DFT results

formula	symmetry	case	theory	result
zircon-type O4SiZr	-	+1.5% uniaxial strain along [001]	GGA-PBEsol	hole mass (harmonic mean over directions) 2.132 m_e; energy relative to the unstrained cell 2.619 meV/atom; uniaxial stress, positive in tension 5.229 GPa
PbHfN2	P4/nmm	on the lattice of PbTiN2	r2SCAN meta-GGA	hole mass (harmonic mean over directions) 0.262 m_e